When dissociation of adsorbed SiBrCl3 into SiCl3* and Br* on Si-terminated Mo5Si3(110) is calculated with rev-vdW-DF2 (remark: DFT didn't follow the whole path), the Si-Br distance in the transition state (breaking bond) is 2.67 Å, the magnitude of the transition state's imaginary frequency (rigid slab) is 52 cm-1, the net Bader charge on the adsorbate in the transition state is -0.37 e and the zero-point correction to the forward barrier is -0.03 eV.
We ran optB88-vdW//rev-vdW-DF2 on Cu–O bond scission of CuO* to Cu* + O* over Cu(111) (remark: the same calculation in rev-vdW-DF2 missed its lab check; the saddle has no imaginary mode on a rigid slab) and found that its activation barrier from the adsorbed reactant is 0.08 eV.
When F_i in monoclinic diarsenic triselenide (chemical potentials referenced to the elemental phases) is calculated with rev-vdW-DF2 with HSE06 band edges (remark: a lower state may be missing; not checked against measurements), the formation energy with Fermi level in mid gap is -2.02 eV and the most stable charge with Fermi level in mid gap is -1 e.
We ran transition-state theory on ωB97M(2)//PBE0-D3(BJ) on the gas-phase reaction TiCl4 + SiH4 → TiHCl3 + SiH3Cl (remark: not checked against measurements) and found that its log10 of the rate per molecule in s⁻¹ under 100 Pa of the co-reactant (200 °C) is -10.5, its log10 of the rate per molecule in s⁻¹ under 100 Pa of the co-reactant (300 °C) is -8.0 and its log10 of the rate per molecule in s⁻¹ under 100 Pa of the co-reactant (400 °C) is -6.2.
When an O atom (bonded to 4 Zr at 2.05 to 2.50 Å; 4.4 Å into the amorphous ZrO2 from the electrode's outer plane) in a stack of amorphous ZrO2 between TiN(001) electrodes is calculated with LAK ΔSCF on r2SCAN geometries (remark: atoms' shifts narrowly missed their lab check; one small model of the interface; the stack has a lower, rebuilt form; the shift's zero is unsure by a few tenths of an eV), the core-level O 1s binding-energy shift (relative to the mean line 3 to 5.5 Å from the metal in the amorphous ZrO2) is -0.34 eV.
We ran DD-RSH-CAM on N_Se in 2H-molybdenum(IV) selenide (remark: may be too deep; this method missed its lab check) and found that its transition level above valence band (0/-1) is 0.50 eV and its transition level below conduction band (0/-1) is 0.89 eV.
When a free-standing HfO2 slab (parent phase: monoclinic P21/c, orientation: (111), cation layers: 5) (H2O adsorbed on both faces, 2 per 49 Å² on each) is calculated with r2SCAN+rVV10 (remark: not checked against measurements; sensitive to the arrangement of H; the k-mesh can miss a band edge), the ionisation energy (mean of both faces) is 6.83 eV, the electron affinity (mean of both faces) is 2.13 eV and the theoretical band gap (counting any surface states) is 4.7 eV.
When the Be–Te pair (neutral atoms, isolated) (lowest-energy spin-unrestricted solution found) is calculated with scalar-relativistic r2SCAN, the expectation value of S² (0.9 Å apart) is 0.00, the expectation value of S² (1 Å apart) is 0.00, the expectation value of S² (1.1 Å apart) is 0.00, the expectation value of S² (1.2 Å apart) is 0.00, the expectation value of S² (1.3 Å apart) is 0.00 and the expectation value of S² (1.4 Å apart) is 0.00.